Calculated properties

optB88-vdW gives AgSn4 [Ccce] (remark: doubtful: it includes the strain energy of another functional's geometry) an E<sub>f</sub> of 0.06 eV per atom.

revTPSS gives rhombohedral IrTi<sub>3</sub>Zr<sub>2</sub> [R-3m] (remark: doubtful: it includes the strain energy of another functional's geometry) an E<sub>f</sub> of -0.44 eV per atom.

LDA gives Lu2Mn3NiGe4 [C222] (remark: doubtful: it includes the strain energy of another functional's geometry) an E<sub>f</sub> of -0.47 eV per atom.

BLYP gives cubic ZnRhHf<sub>2</sub> [Fm-3m] (remark: doubtful: it includes the strain energy of another functional's geometry) an E<sub>f</sub> of -0.44 eV per atom.

LAK gives monoclinic PbSiO<sub>4</sub> [P2/c] (remark: doubtful: it includes the strain energy of another functional's geometry) an E<sub>f</sub> of -1.88 eV per atom.

SG4 predicts that tetragonal GaAgGeSe<sub>4</sub> [I-4] (remark: doubtful: it includes the strain energy of another functional's geometry) has an E<sub>f</sub> of -0.33 eV per atom.

GGA-PBEsol predicts that hexagonal ZrSiO<sub>4</sub> [P6<sub>3</sub>mc] has an E<sub>f</sub> of -3.06 eV per atom. In the lab, ZrSiO4 (zircon, I41/amd) shows a formation enthalpy of -2035.5 kJ/mol (298 K, drop solution calorimetry).

MACE-MPA-0 (machine-learned potential) predicts that cotunnite-type ZrO<sub>2</sub> has an E<sub>f</sub> of -3.43 eV per atom. When ZrO2 (phase not stated) is measured, the formation enthalpy is -1097 kJ/mol (298 K).

GGA-PBEsol gives tetragonal Li<sub>3</sub>Ni [P4/mmm] an E<sub>f</sub> of 0.09 eV per atom.

r²SCAN predicts that orthorhombic Pt<sub>2</sub>Cs<sub>3</sub>FrH<sub>4</sub> [Amm2] has an E<sub>f</sub> of -0.38 eV per atom.

HSE gives trigonal MoNbAs<sub>2</sub> [P3m1] an E<sub>f</sub> of -0.54 eV per atom.

HSE predicts that Sc4AsP2Bi [P2/m] has an E<sub>f</sub> of -1.42 eV per atom.

r²SCAN gives ZrCuGa2 [P4/nmm] an E<sub>f</sub> of -0.38 eV per atom.

HSE predicts that monoclinic Ga<sub>3</sub>AlIn<sub>2</sub>As<sub>4</sub>Sb<sub>2</sub> [Cm] has an E<sub>f</sub> of -0.31 eV per atom.

r2SCAN+SOC gives TiAgCu4 [F-43m] an E<sub>f</sub> of -0.04 eV per atom.

PET-OMat-S (machine-learned potential) gives RuPtNiSi3 [R3m, No. 160] an E<sub>f</sub> of -0.29 eV per atom.